Relaxed structures from a DFT study of cyclo[CH2CH2CHCHCH] adsorbed on Al-terminated Ni2Al3(10-11)

They can include metastable forms and reference structures, such as a clean host or a free molecule. Learned potentials proposed many of the starting structures, and made any amorphous part.

A slab (Al60C5H7Ni30), relaxed in rev-vdW-DF2 with the first 50 atoms held:
102
Lattice="11.7163 0 0 -5.5533 10.3166 0 0 0 25" pbc="T T F"
Al 5.361 1.13 6
Al 1.908 3.193 6
Al -1.546 5.256 6
Al 6.716 7.32 6
Al 3.262 9.383 6
Al 2.685 0.572 6.107
Al 8.154 1.882 6.054
Al -0.769 2.635 6.107
Al 4.7 3.946 6.054
Al 7.493 4.698 6.107
Al 1.246 6.009 6.054
Al 4.039 6.762 6.107
Al -2.208 8.072 6.054
Al 0.585 8.825 6.107
Al 6.055 10.136 6.054
Ni 9.837 0.777 7.418
Ni 6.383 2.841 7.418
Ni 2.929 4.904 7.418
Ni -0.524 6.967 7.418
Ni -3.978 9.031 7.418
Ni 7.162 0.221 7.528
Ni 3.708 2.284 7.528
Ni 0.254 4.348 7.528
Ni -3.2 6.411 7.528
Ni 5.063 8.474 7.528
Al 2.598 0.427 8.839
Al -0.856 2.49 8.839
Al 7.407 4.553 8.839
Al 3.953 6.617 8.839
Al 0.499 8.68 8.839
Al 5.391 1.179 8.892
Al 8.184 1.932 8.946
Al 1.937 3.243 8.892
Al 4.73 3.995 8.946
Al -1.517 5.306 8.892
Al 1.276 6.059 8.946
Al 6.746 7.369 8.892
Al -2.178 8.122 8.946
Al 3.292 9.433 8.892
Al 6.085 10.185 8.946
Ni 7.074 0.074 10.257
Ni 3.62 2.138 10.257
Ni 0.166 4.201 10.257
Ni -3.287 6.264 10.257
Ni 4.975 8.328 10.257
Ni 0.945 1.582 10.366
Ni 9.207 3.645 10.366
Ni 5.753 5.708 10.366
Ni 2.299 7.771 10.366
Ni -1.155 9.835 10.366
Al 8.136 1.8 11.643
Al 1.181 5.941 11.645
Al -2.27 8.018 11.641
Al 1.979 3.317 11.684
Al 4.669 3.854 11.651
Al 7.433 4.562 11.71
Al 3.978 6.658 11.716
Al 6.783 7.406 11.749
Al 0.495 8.71 11.711
Al 5.995 10.033 11.69
Al 2.643 0.492 11.787
Al 5.445 1.216 11.761
Al -0.822 2.558 11.786
Al -1.512 5.368 11.764
Al 3.307 9.481 11.751
Ni 0.843 1.408 13.132
Ni 9.901 0.837 13.24
Ni 2.995 5.004 13.229
Ni 5.654 5.522 13.19
Ni 2.182 7.589 13.192
Ni -3.955 9.115 13.232
Ni 6.449 2.932 13.26
Ni 9.117 3.427 13.275
Ni -0.475 7.067 13.255
Ni -1.303 9.656 13.276
Al 1.925 3.16 14.305
Al 5.255 1.169 14.443
Al 7.964 1.534 14.391
Al 4.554 3.715 14.444
Al 7.577 4.821 14.437
Al -1.459 5.175 14.449
Al 1.106 5.745 14.422
Al 6.638 7.358 14.424
Al -2.426 7.731 14.38
Al 0.65 8.95 14.439
Al 3.326 9.331 14.426
Al 4.059 6.793 14.488
Al 2.564 0.505 14.745
Al -0.759 2.498 14.735
Al 5.968 9.995 14.663
C 0.265 0.4 16.498
H 1.49 3.354 16.494
C -0.188 1.887 16.616
C 1.801 0.422 16.654
H -3.38 9.779 17.057
C 1.019 2.646 17.226
H 10.649 1.963 17.277
H 5.956 10.098 17.287
C 2.058 1.585 17.623
H 3.088 1.979 17.599
H 0.73 3.304 18.062
H 1.857 1.251 18.658

A slab (Al60C5H7Ni30), relaxed in rev-vdW-DF2 with the first 50 atoms held:
102
Lattice="11.7163 0 0 -5.5533 10.3166 0 0 0 25" pbc="T T F"
Al 5.361 1.13 6
Al 1.908 3.193 6
Al -1.546 5.256 6
Al 6.716 7.32 6
Al 3.262 9.383 6
Al 2.685 0.572 6.107
Al 8.154 1.882 6.054
Al -0.769 2.635 6.107
Al 4.7 3.946 6.054
Al 7.493 4.698 6.107
Al 1.246 6.009 6.054
Al 4.039 6.762 6.107
Al -2.208 8.072 6.054
Al 0.585 8.825 6.107
Al 6.055 10.136 6.054
Ni 9.837 0.777 7.418
Ni 6.383 2.841 7.418
Ni 2.929 4.904 7.418
Ni -0.524 6.967 7.418
Ni -3.978 9.031 7.418
Ni 7.162 0.221 7.528
Ni 3.708 2.284 7.528
Ni 0.254 4.348 7.528
Ni -3.2 6.411 7.528
Ni 5.063 8.474 7.528
Al 2.598 0.427 8.839
Al -0.856 2.49 8.839
Al 7.407 4.553 8.839
Al 3.953 6.617 8.839
Al 0.499 8.68 8.839
Al 5.391 1.179 8.892
Al 8.184 1.932 8.946
Al 1.937 3.243 8.892
Al 4.73 3.995 8.946
Al -1.517 5.306 8.892
Al 1.276 6.059 8.946
Al 6.746 7.369 8.892
Al -2.178 8.122 8.946
Al 3.292 9.433 8.892
Al 6.085 10.185 8.946
Ni 7.074 0.074 10.257
Ni 3.62 2.138 10.257
Ni 0.166 4.201 10.257
Ni -3.287 6.264 10.257
Ni 4.975 8.328 10.257
Ni 0.945 1.582 10.366
Ni 9.207 3.645 10.366
Ni 5.753 5.708 10.366
Ni 2.299 7.771 10.366
Ni -1.155 9.835 10.366
Al 8.099 1.8 11.643
Al 4.642 3.871 11.639
Al 1.204 5.92 11.631
Al -2.276 7.989 11.645
Al 2.599 0.439 11.703
Al -0.845 2.5 11.698
Al 7.419 4.583 11.714
Al 0.523 8.7 11.703
Al 3.328 9.516 11.681
Al 6.012 10.025 11.705
Al 5.412 1.222 11.754
Al 1.954 3.275 11.775
Al -1.489 5.348 11.757
Al 3.985 6.675 11.767
Al 6.764 7.397 11.832
Ni -1.233 9.671 13.134
Ni 0.836 1.408 13.212
Ni 6.437 2.893 13.24
Ni 9.097 3.474 13.165
Ni 5.631 5.535 13.214
Ni -0.488 7.055 13.242
Ni 2.188 7.562 13.203
Ni 9.918 0.864 13.264
Ni 2.968 4.971 13.26
Ni -3.951 9.126 13.271
Al 3.261 9.375 14.31
Al 8.04 1.636 14.429
Al -0.73 2.764 14.447
Al 4.559 3.667 14.409
Al -1.672 5.313 14.449
Al 1.028 5.697 14.394
Al -2.317 7.928 14.432
Al 2.747 0.605 14.451
Al 5.402 1.076 14.454
Al 1.919 3.156 14.475
Al 7.475 4.674 14.473
Al 0.619 8.856 14.456
Al 3.986 6.698 14.63
Al 6.822 7.244 14.614
Al 5.979 10.036 14.683
C 6.02 7.737 16.412
C 4.535 7.285 16.5
H 2.97 8.88 16.526
C 5.976 9.271 16.57
H -4.784 9.647 16.982
H 4.463 6.359 17.099
H 6.615 7.276 17.225
C 3.763 8.442 17.185
H 9.934 0.228 17.469
C 4.805 9.526 17.53
H 3.199 8.109 18.072
H 5.147 9.383 18.572

A slab (Al60C5H7Ni30), relaxed in rev-vdW-DF2 with the first 50 atoms held:
102
Lattice="11.7163 0 0 -5.5533 10.3166 0 0 0 25" pbc="T T F"
Al 5.361 1.13 6
Al 1.908 3.193 6
Al -1.546 5.256 6
Al 6.716 7.32 6
Al 3.262 9.383 6
Al 2.685 0.572 6.107
Al 8.154 1.882 6.054
Al -0.769 2.635 6.107
Al 4.7 3.946 6.054
Al 7.493 4.698 6.107
Al 1.246 6.009 6.054
Al 4.039 6.762 6.107
Al -2.208 8.072 6.054
Al 0.585 8.825 6.107
Al 6.055 10.136 6.054
Ni 9.837 0.777 7.418
Ni 6.383 2.841 7.418
Ni 2.929 4.904 7.418
Ni -0.524 6.967 7.418
Ni -3.978 9.031 7.418
Ni 7.162 0.221 7.528
Ni 3.708 2.284 7.528
Ni 0.254 4.348 7.528
Ni -3.2 6.411 7.528
Ni 5.063 8.474 7.528
Al 2.598 0.427 8.839
Al -0.856 2.49 8.839
Al 7.407 4.553 8.839
Al 3.953 6.617 8.839
Al 0.499 8.68 8.839
Al 5.391 1.179 8.892
Al 8.184 1.932 8.946
Al 1.937 3.243 8.892
Al 4.73 3.995 8.946
Al -1.517 5.306 8.892
Al 1.276 6.059 8.946
Al 6.746 7.369 8.892
Al -2.178 8.122 8.946
Al 3.292 9.433 8.892
Al 6.085 10.185 8.946
Ni 7.074 0.074 10.257
Ni 3.62 2.138 10.257
Ni 0.166 4.201 10.257
Ni -3.287 6.264 10.257
Ni 4.975 8.328 10.257
Ni 0.945 1.582 10.366
Ni 9.207 3.645 10.366
Ni 5.753 5.708 10.366
Ni 2.299 7.771 10.366
Ni -1.155 9.835 10.366
Al 4.667 3.86 11.636
Al 1.186 5.929 11.645
Al -2.245 7.979 11.64
Al 5.997 10.06 11.632
Al 2.612 0.442 11.689
Al 5.401 1.228 11.748
Al 8.083 1.774 11.708
Al -0.86 2.48 11.671
Al 3.965 6.629 11.7
Al 0.523 8.713 11.743
Al 1.968 3.286 11.77
Al 7.427 4.607 11.761
Al -1.497 5.325 11.844
Al 6.761 7.427 11.756
Al 3.329 9.468 11.756
Ni 9.109 3.494 13.137
Ni 0.852 1.389 13.181
Ni 6.464 2.886 13.239
Ni 5.628 5.523 13.213
Ni 2.196 7.589 13.187
Ni -3.935 9.154 13.226
Ni -1.257 9.642 13.194
Ni 9.852 0.874 13.264
Ni 3.001 4.989 13.257
Ni -0.487 7.024 13.297
Al 2.79 0.681 14.423
Al 5.531 1.034 14.411
Al -0.717 2.712 14.361
Al 4.55 3.601 14.38
Al 1.094 5.722 14.407
Al 4.101 6.901 14.437
Al 6.755 7.287 14.439
Al -2.399 7.802 14.389
Al 3.113 9.474 14.432
Al 5.834 9.824 14.374
Al 1.896 3.188 14.468
Al 0.564 8.771 14.54
Al 7.402 4.645 14.629
Al -1.575 5.218 14.707
Al 8.173 1.891 14.771
H -1.127 2.247 16.403
C 8.093 4.247 16.493
C 8.413 2.719 16.617
C -2.255 4.954 16.641
H -2.375 5.971 17.053
C 9.85 2.625 17.175
H 7.7 2.242 17.307
H 7.385 4.568 17.281
H -0.364 4.198 17.55
C -1.457 4.045 17.585
H 9.954 1.886 17.987
H -1.783 4.22 18.628

A slab (Al60C5H7Ni30), relaxed in rev-vdW-DF2 with the first 50 atoms held:
102
Lattice="11.7163 0 0 -5.5533 10.3166 0 0 0 25" pbc="T T F"
Al 5.361 1.13 6
Al 1.908 3.193 6
Al -1.546 5.256 6
Al 6.716 7.32 6
Al 3.262 9.383 6
Al 2.685 0.572 6.107
Al 8.154 1.882 6.054
Al -0.769 2.635 6.107
Al 4.7 3.946 6.054
Al 7.493 4.698 6.107
Al 1.246 6.009 6.054
Al 4.039 6.762 6.107
Al -2.208 8.072 6.054
Al 0.585 8.825 6.107
Al 6.055 10.136 6.054
Ni 9.837 0.777 7.418
Ni 6.383 2.841 7.418
Ni 2.929 4.904 7.418
Ni -0.524 6.967 7.418
Ni -3.978 9.031 7.418
Ni 7.162 0.221 7.528
Ni 3.708 2.284 7.528
Ni 0.254 4.348 7.528
Ni -3.2 6.411 7.528
Ni 5.063 8.474 7.528
Al 2.598 0.427 8.839
Al -0.856 2.49 8.839
Al 7.407 4.553 8.839
Al 3.953 6.617 8.839
Al 0.499 8.68 8.839
Al 5.391 1.179 8.892
Al 8.184 1.932 8.946
Al 1.937 3.243 8.892
Al 4.73 3.995 8.946
Al -1.517 5.306 8.892
Al 1.276 6.059 8.946
Al 6.746 7.369 8.892
Al -2.178 8.122 8.946
Al 3.292 9.433 8.892
Al 6.085 10.185 8.946
Ni 7.074 0.074 10.257
Ni 3.62 2.138 10.257
Ni 0.166 4.201 10.257
Ni -3.287 6.264 10.257
Ni 4.975 8.328 10.257
Ni 0.945 1.582 10.366
Ni 9.207 3.645 10.366
Ni 5.753 5.708 10.366
Ni 2.299 7.771 10.366
Ni -1.155 9.835 10.366
Al 4.668 3.86 11.643
Al 1.195 5.92 11.648
Al -2.264 7.998 11.632
Al 6.006 10.068 11.635
Al 2.606 0.455 11.718
Al 8.098 1.784 11.696
Al 7.423 4.564 11.714
Al -1.501 5.363 11.732
Al 3.965 6.635 11.705
Al 0.523 8.722 11.728
Al 3.334 9.483 11.73
Al 5.412 1.227 11.761
Al -0.827 2.532 11.762
Al 1.98 3.285 11.752
Al 6.765 7.408 11.779
Ni 0.826 1.389 13.235
Ni 9.12 3.447 13.215
Ni 5.639 5.527 13.199
Ni -0.471 7.049 13.233
Ni 2.177 7.578 13.197
Ni -1.27 9.644 13.188
Ni 9.848 0.881 13.29
Ni 6.462 2.904 13.297
Ni 2.998 4.99 13.262
Ni -3.933 9.115 13.271
Al 5.427 1.058 14.444
Al 1.88 3.192 14.43
Al 4.538 3.627 14.403
Al 7.552 4.779 14.437
Al -1.509 5.217 14.388
Al 1.093 5.739 14.441
Al 4.089 6.88 14.445
Al -2.374 7.771 14.397
Al 3.144 9.421 14.377
Al 5.829 9.809 14.362
Al 2.751 0.66 14.461
Al 6.714 7.291 14.493
Al 0.57 8.824 14.521
Al 8.064 1.749 14.688
Al -0.763 2.585 14.664
H 11.211 0.207 16.642
C -1.039 2.365 16.808
H 3.368 9.918 16.836
C 8.394 1.763 16.909
C 9.325 2.816 16.888
H 9.043 3.872 16.855
H 7.368 1.947 17.241
H -0.26 3.033 17.19
C 10.657 0.909 17.304
C 9.151 0.524 17.403
H 11.157 0.828 18.283
H 8.866 0.309 18.447

A slab (Al60C5H7Ni30), relaxed in rev-vdW-DF2 with the first 50 atoms held:
102
Lattice="11.7163 0 0 -5.5533 10.3166 0 0 0 25" pbc="T T F"
Al 5.361 1.13 6
Al 1.908 3.193 6
Al -1.546 5.256 6
Al 6.716 7.32 6
Al 3.262 9.383 6
Al 2.685 0.572 6.107
Al 8.154 1.882 6.054
Al -0.769 2.635 6.107
Al 4.7 3.946 6.054
Al 7.493 4.698 6.107
Al 1.246 6.009 6.054
Al 4.039 6.762 6.107
Al -2.208 8.072 6.054
Al 0.585 8.825 6.107
Al 6.055 10.136 6.054
Ni 9.837 0.777 7.418
Ni 6.383 2.841 7.418
Ni 2.929 4.904 7.418
Ni -0.524 6.967 7.418
Ni -3.978 9.031 7.418
Ni 7.162 0.221 7.528
Ni 3.708 2.284 7.528
Ni 0.254 4.348 7.528
Ni -3.2 6.411 7.528
Ni 5.063 8.474 7.528
Al 2.598 0.427 8.839
Al -0.856 2.49 8.839
Al 7.407 4.553 8.839
Al 3.953 6.617 8.839
Al 0.499 8.68 8.839
Al 5.391 1.179 8.892
Al 8.184 1.932 8.946
Al 1.937 3.243 8.892
Al 4.73 3.995 8.946
Al -1.517 5.306 8.892
Al 1.276 6.059 8.946
Al 6.746 7.369 8.892
Al -2.178 8.122 8.946
Al 3.292 9.433 8.892
Al 6.085 10.185 8.946
Ni 7.074 0.074 10.257
Ni 3.62 2.138 10.257
Ni 0.166 4.201 10.257
Ni -3.287 6.264 10.257
Ni 4.975 8.328 10.257
Ni 0.945 1.582 10.366
Ni 9.207 3.645 10.366
Ni 5.753 5.708 10.366
Ni 2.299 7.771 10.366
Ni -1.155 9.835 10.366
Al 8.092 1.802 11.647
Al 4.664 3.847 11.649
Al 1.191 5.934 11.635
Al -2.249 7.983 11.633
Al 6.007 10.044 11.629
Al 2.613 0.441 11.693
Al -0.846 2.519 11.692
Al 7.412 4.557 11.722
Al 3.964 6.656 11.717
Al 3.323 9.496 11.728
Al 5.406 1.202 11.839
Al 1.967 3.292 11.751
Al -1.501 5.334 11.77
Al 6.773 7.403 11.751
Al 0.529 8.729 11.768
Ni 0.852 1.418 13.125
Ni 9.917 0.872 13.202
Ni 9.089 3.439 13.223
Ni 2.983 4.987 13.233
Ni 5.64 5.558 13.156
Ni 2.171 7.604 13.232
Ni -3.958 9.096 13.227
Ni -1.263 9.644 13.208
Ni 6.45 2.873 13.334
Ni -0.501 7.003 13.254
Al 2.649 0.55 14.443
Al -0.688 2.687 14.449
Al 1.997 3.117 14.445
Al 4.598 3.789 14.444
Al 1.078 5.679 14.399
Al -2.41 7.783 14.398
Al 3.341 9.357 14.398
Al 5.937 9.964 14.433
Al 8.041 1.55 14.454
Al 7.499 4.776 14.471
Al -1.579 5.213 14.482
Al 4.022 6.767 14.515
Al 6.628 7.343 14.453
Al 5.197 1.199 14.644
Al 0.488 8.693 14.611
C 7.873 0.061 16.063
C 0.968 9.679 16.31
H 3.16 9.743 16.44
C 5.604 0.567 16.541
H 8.239 2.292 16.461
H 4.642 0.283 17
C 7.881 1.356 16.966
H 1.039 9.022 17.204
C 6.415 1.52 17.43
H 6.086 2.572 17.37
H 8.585 1.245 17.805
H 6.342 1.217 18.49
